Computed values

free-standing (110) slab of monoclinic (P21/c) ZrO2 with 8 cation layers, 3 O adsorbed as peroxide per 39 Å² cell on each surface by r2SCAN+rVV10 (remark: not checked against measurements; the k-mesh can miss a band edge) → mean ionization potential (IP) of the top and bottom surfaces 6.92 eV, electron affinity referenced to the mean vacuum level of the two surfaces 3.59 eV, calculated bandgap energy (counting any surface states) 3.33 eV
a free-standing (110) film of 8 cation layers cut from polar orthorhombic (Pmn21) HfO2, indexed on a 3.4 × 5.1 × 3.8 Å cell, bare by one-shot HSE06 on r2SCAN+rVV10 orbitals and geometries (remark: not checked against measurements; the k-mesh can miss a band edge) → mean ionization potential (IP) of the top and bottom surfaces 7.61 eV, electron affinity referenced to the mean vacuum level of the two surfaces 2.41 eV, calculated bandgap energy (counting any surface states) 5.20 eV
vacuum-separated Hf0.5Zr0.5O2 (100) slab containing 6 cation planes and constructed from the non-centrosymmetric orthorhombic structure (space group Pca2_1), polarization along the c axis, alternating Hf/Zr layers, coverage of 1 NH3 per 26 Å² on each surface by one-shot HSE06 on r2SCAN+rVV10 orbitals and geometries (remark: not checked against measurements; sensitive to the arrangement of H; the k-mesh can miss a band edge) → ionisation potential at the positive polar surface 6.44 eV, ionisation energy at the polarisation's negative face 6.67 eV, electron affinity of the positive polar surface 1.54 eV, electron affinity χ of the negatively poled surface 1.78 eV, calculated bandgap energy (counting any surface states) 4.89 eV